First-principles data

At the r²SCAN level, AuAg3CsRbAs2 (Cm) (in the RbCsAg3AuP2 lattice) shows a lowest optical phonon at the zone centre (negative if imaginary) of 10.16 cm⁻¹.

According to optB86b-vdW, Y3MgN (Pm-3m) has a lowest optical phonon at the zone centre (negative if imaginary) of 115.5 cm⁻¹.

At the GGA-PBEsol level, CuNiLaSi (P-6m2) shows a lowest optical phonon at the zone centre (negative if imaginary) of 58.73 cm⁻¹, a resistivity from phonons at 300 K (in the basal plane) of 33.56 μΩ cm, an electron-phonon coupling constant λ of 0.734 and an electrons' mean free path at 300 K of 3.656 nm.

According to GGA-PBEsol, Mg2Hg2Se3Te (P-4m2) (+0.8% equibiaxial strain in (100)) has a lowest optical phonon at the zone centre (negative if imaginary) of 16.69 cm⁻¹.

According to SevenNet-0 (machine-learned potential), AlIn3Se6 (R3) (+1.5% (0001) biaxial strain, out-of-plane dimension fixed) has a lowest optical phonon at the zone centre (negative if imaginary) of 17.06 cm⁻¹.

At the r²SCAN level, Li2ZnGeTe4 (I-4) shows a lowest optical phonon at the zone centre (negative if imaginary) of 45.58 cm⁻¹.

According to HSE06+D3(BJ), AsNS2F6 (C2/m) (at 1 GPa) has a lowest optical phonon at the zone centre (negative if imaginary) of 59.99 cm⁻¹.

At the HSE level, ZnCuLa4 (P4/mmm) shows a lowest optical phonon at the zone centre (negative if imaginary) of 38.13 cm⁻¹.

According to HSEsol, Ta2ZrC2 (Immm) has a lowest optical phonon at the zone centre (negative if imaginary) of 162.3 cm⁻¹.

According to PET-OMat-S (machine-learned potential), Al2Te3 (I4_1md) has a lowest optical phonon at the zone centre (negative if imaginary) of 37.18 cm⁻¹.

According to r²SCAN+D3(BJ)-ATM, Ca5Se4Te (I4/m) (-1% equibiaxial strain in (001)) has a lowest optical phonon at the zone centre (negative if imaginary) of 78.45 cm⁻¹, a mean electronic relative permittivity of 5.342, a long-wavelength refractive index (mean over directions) of 2.311 and a birefringence (extraordinary less ordinary index) of -0.008.

At the PET-OMat-S (machine-learned potential) level, Co2NiSi3 (C2/m) shows a lowest optical phonon at the zone centre (negative if imaginary) of 177.6 cm⁻¹.